InAl3O6 (R3), neutral point defect Al_{In}, 40-atom cell, from the pure elements | LDA (remark: doubtful: it includes the strain energy of another functional's geometry) | ΔE_f -3.47 eV
beta-indium monoselenide (P63/mmc), neutral point defect Vac_{In}, 32-atom cell, In-rich | PBE (remark: doubtful: it includes the strain energy of another functional's geometry) | ΔE_f 2.24 eV
InGaAl2O6 (R3), neutral Ga-on-In antisite, 40-atom cell, from the pure elements | LDA (remark: doubtful: it includes the strain energy of another functional's geometry) | ΔE_f -0.71 eV
In4Sb3As (P-43m), neutral Sb-on-As antisite, 32-atom cell, from the pure elements | SCAN (remark: doubtful: it includes the strain energy of another functional's geometry) | ΔE_f 0.18 eV
PbSi2C3 (P63mc), neutral C vacancy (next to 4 Si), 36-atom cell, from the pure elements | PBEsol+D3(BJ) (remark: doubtful: it includes the strain energy of another functional's geometry) | ΔE_f 3.45 eV
LuTiSi (P4/nmm), neutral point defect O_{i}, 24-atom cell, from the pure elements | r2SCAN | ΔE_f -4.85 eV
ZrN (zirconium nitride) (I4/mmm), neutral point defect H_{i}, under -0.75% of biaxial strain in the (001) plane, 32-atom cell, Zr-rich | rev-vdW-DF2 (remark: doubtful: it includes the strain energy of another functional's geometry) | ΔE_f 1.44 eV
InGaAs2 (Pm), neutral point defect As_{i}, 32-atom cell, from the pure elements | PBE (remark: doubtful: it includes the strain energy of another functional's geometry) | ΔE_f 2.69 eV
TaNbC2 (P-6m2), neutral point defect Nb_{Ta}, 36-atom cell, from the pure elements | PBE | ΔE_f 0.05 eV
GaAlN2 (P3m1), neutral point defect Vac_{Al} (site 3 of 3), 48-atom cell, from the pure elements | PBE (remark: doubtful) | ΔE_f 8.86 eV
CSi2 (P3m1), neutral point defect O_{i}, 24-atom cell, C-rich | PBEsol (remark: doubtful: the cells may differ in a second way, such as a distortion that only some of them made, so their differences needn't come from the stated change) | ΔE_f -3.94 eV
Ge3N4 (germanium nitride) (I-43d), neutral point defect Vac_{N}, 28-atom cell, N-rich | LDA (remark: doubtful: it includes the strain energy of another functional's geometry) | ΔE_f 3.33 eV
MoSSe (Pnma), neutral point defect Vac_{S}, 24-atom cell, from the pure elements | r2SCAN+D3(BJ) | ΔE_f 3.58 eV
In2Al3As5 (Cm), neutral point defect As_{Al} (site 3 of 3), 30-atom cell, from the pure elements | PBEsol (remark: doubtful) | ΔE_f 2.05 eV
CdSn2Te3 (P-3m1), neutral point defect Sn_{Cd}, 24-atom cell, from the pure elements | PBEsol (remark: doubtful) | ΔE_f -0.19 eV
Fe6PtNi (Fm-3m), neutral point defect Fe_{Ni}, 32-atom cell, from the pure elements | PBE | ΔE_f 0.42 eV
TiB (titanium monoboride) (Pnma), neutral point defect Vac_{B}, 32-atom cell, Ti-rich | r2SCAN | ΔE_f 1.70 eV
Nb2MoN3 (P-6m2), neutral point defect Nb_{Mo}, 24-atom cell, from the pure elements | LDA (remark: doubtful: it includes the strain energy of another functional's geometry) | ΔE_f -2.10 eV
ZrTi3Si8 (Cm), neutral point defect Vac_{Si} (site 4 of 6), 24-atom cell, from the pure elements | WC (remark: doubtful: it includes the strain energy of another functional's geometry) | ΔE_f 1.68 eV
InGaS2, neutral S vacancy (next to 3 In) in a sheet, 36-atom cell, from the pure elements | MACE-MPA-0 (machine-learned potential) | ΔE_f 1.85 eV
WSSe (P-3m1), neutral point defect Vac_{S}, under +1.5% of biaxial strain in the (0001) plane (on the ordered crystal's own axes), 24-atom cell, from the pure elements | LDA (remark: doubtful: it includes the strain energy of another functional's geometry) | ΔE_f 3.98 eV
NbW3S2Se6 (P3m1), neutral point defect Vac_{W} (site 1 of 3), 36-atom cell, from the pure elements | r2SCAN+D3(BJ) | ΔE_f 5.20 eV
Rh (rhodium), neutral point defect Vac_{Rh}, 27-atom cell, from the pure elements | LAK (remark: doubtful: it includes the strain energy of another functional's geometry) | ΔE_f 1.28 eV [lab value: Rh (Fm-3m): vacancy formation energy 1.71 eV]
GaAl (Pm), neutral point defect Vac_{Ga} (next to 9 Al and 3 Ga), 32-atom cell, Ga-rich | r2SCAN | ΔE_f 0.26 eV